Within rVV10, Re substituting for Se (site 1 of 3) in HfSe3 (P21/m) (1 in 24) is found to have a substitution energy of 2.31 eV. Within DFT-r2SCAN, Cu incorporated on the Ru sublattice (Cu_Ru) in ruthenium nickel boride Ru₂NiB₂ (P4/mbm) (1 in 16) is found to have a substitution energy of 0.74 eV. Substitutional Rb on the K site in monoclinic KGaH (C2/m) (substituted fraction x = 1/24) was studied in DFT-PBEsol, where its substitution energy equals 0.10 eV. V substituting for Hf in HfAt4 (P-1) (1 in 6) was studied in r2SCAN+D3(BJ)-ATM (remark: doubtful: it includes the strain energy of another functional's geometry), where its substitution energy equals 2.46 eV. Ga incorporated on the Au sublattice (Ga_Au) in Sr₃Au₂ intermetallic (R3̄) (1 in 12) was studied in DFT-r2SCAN, where its substitution energy equals 1.06 eV. Within DFT-PBEsol, W incorporated on the Nb sublattice (W_Nb) (next to 8 Mn and 6 Nb) in Nb₃Mn₂Ru intermetallic (P4/mmm) (1 in 12) is found to have a substitution energy of 0.62 eV. Within DFT-PBEsol, Ra incorporated on the Cs sublattice (Ra_Cs) in CsBF₄ (Pnma) (1 in 4) (remark: doubtful: the cell isn't fully relaxed) is found to have a substitution energy of 1.57 eV. Mn substituting for Mg (10-fold site) in Mg4AuSn (R-3m) (1 in 16) was studied in DFT-PBEsol, where its substitution energy equals 1.52 eV.